Computed values

Zn5S3SeTe (Imm2), -1% biaxial strain in the (001) plane; GGA-PBEsol; strain-induced change in total energy: 1.281 meV per atom; mean in-plane stress (negative in compression): -0.864 GPa
SiGe (P21/m), -2.4% biaxial strain in the (001) plane; CHGNet 0.3.0 (machine-learned potential); strain-induced change in total energy: 6.116 meV per atom; mean in-plane stress (negative in compression): -2.015 GPa
ordered Sn₀.₁₂₅Ge₀.₈₇₅ (Cm, no. 8), shear strain of +2.25% between the [010] and [100] directions; PET-OMat-S (machine-learned potential); strain-induced change in total energy: 1.178 meV per atom; stress in shear: 0.653 GPa
Sc4InN5 (R-3m), -1.5% biaxial strain in the (0001) plane; PET-MAD-S 1.6 (machine-learned potential); strain-induced change in total energy: 7.822 meV per atom; mean in-plane stress (negative in compression): -7.478 GPa
ordered Ge₀.₅Si₀.₅O₂ (Cmmm, no. 65), shear strain of +2.25% between the [001] and [100] directions; rigid-ion Morse (force field); strain-induced change in total energy: 3.005 meV per atom; stress in shear: 4.827 GPa
Ti4N4SO (Cm), +3.38% shear strain between [001] and [010]; GGA-PBEsol; strain-induced change in total energy: 1.046 meV per atom; stress in shear: 0.597 GPa
ScBi2AlO6 (R3), +1% biaxial strain in the (0001) plane; SevenNet-l3i5 (machine-learned potential); strain-induced change in total energy: 2.393 meV per atom; mean in-plane stress (negative in compression): 2.930 GPa
HfV₂TiSi₈ (Cm, no. 8), (001) plane strained biaxially by -0.5%; MACE-MPA-0 (machine-learned potential); strain-induced change in total energy: 0.480 meV per atom; mean in-plane stress (negative in compression): -1.108 GPa
Sr₃ZrTi₂O₉ (P3̄m1, no. 164), (112̄0) plane strained biaxially by +1.5%; rigid-ion Morse (force field); strain-induced change in total energy: 5.723 meV per atom; mean in-plane stress (negative in compression): 4.665 GPa
ordered Sn₀.₀₆₂₅Si₀.₄₃₇₅Ge₀.₅ (Pm, no. 6), (100) plane strained biaxially by +1%; PET-OMat-S (machine-learned potential); strain-induced change in total energy: 1.842 meV per atom; mean in-plane stress (negative in compression): 1.322 GPa
Si₂GeO₆ (C222, no. 21), uniaxial strain ε = -2% along [100]; PET-OMat-S (machine-learned potential); strain-induced change in total energy: 2.181 meV per atom; tension-positive uniaxial stress: -2.294 GPa
SnSi6Ge7 (R3m), +2% uniaxial strain along [0001]; TPSS; strain-induced change in total energy: 3.487 meV per atom; tension-positive uniaxial stress: 2.537 GPa
CsHgBr₃ (Pm3̄m, no. 221), -3% strain along the [111] axis, no transverse cell relaxation; GGA-PBEsol; strain-induced change in total energy: 4.129 meV per atom; tension-positive uniaxial stress: -1.281 GPa
KSn₂AsBr₂ (P6̄m2, no. 187), shear strain of +3.6% between the [0001] and [112̄0] directions; r²SCAN; strain-induced change in total energy: 2.133 meV per atom; stress in shear: 0.614 GPa
CeNi₄Cd (F4̄3m, no. 216), uniaxial strain ε = -0.75% along [001]; PET-OMat-S (machine-learned potential); strain-induced change in total energy: 0.272 meV per atom; tension-positive uniaxial stress: -0.791 GPa
GeSi3O8 (C2/m), +2% biaxial strain in the (010) plane, other dimensions held; rigid-ion Morse (force field); strain-induced change in total energy: 11.57 meV per atom; mean in-plane stress (negative in compression): 10.02 GPa
Mg₄Zn₃O₇ (R3m, no. 160), +1% biaxial strain in (0001), no Poisson relaxation; GGA-PBEsol; strain-induced change in total energy: 2.180 meV per atom; mean in-plane stress (negative in compression): 3.997 GPa
InGaN2 (P-4m2), -2% biaxial strain in the (001) plane; r²SCAN; strain-induced change in total energy: 6.858 meV per atom; mean in-plane stress (negative in compression): -4.290 GPa
α-CsPbBr₃, uniaxial strain ε = +3% along [110]; PET-MAD-S 1.6 (machine-learned potential); strain-induced change in total energy: 1.838 meV per atom; tension-positive uniaxial stress: 0.478 GPa
InGa₂As₂Sb (P3m1, no. 156), (101̄0) plane strained biaxially by +2%; MACE-MPA-0 (machine-learned potential); strain-induced change in total energy: 6.310 meV per atom; mean in-plane stress (negative in compression): 1.784 GPa
InAs, shear strain of +6.75% between the [001] and [110] directions; GFN1-xTB (tight binding); strain-induced change in total energy: 7.530 meV per atom; stress in shear: 1.295 GPa
LiC (Immm), +3% biaxial strain in the (001) plane; PBE+D3(BJ); strain-induced change in total energy: 8.255 meV per atom; mean in-plane stress (negative in compression): 3.651 GPa
TiMo₂SnS₈ (C2/m, no. 12), uniaxial strain ε = +1.5% along [100]; MACE-MPA-0 (machine-learned potential); strain-induced change in total energy: 1.023 meV per atom; tension-positive uniaxial stress: 1.068 GPa
RuRh (R-3m), -1.5% biaxial strain in the (11-20) plane; revTPSS (remark: doubtful); strain-induced change in total energy: 14.33 meV per atom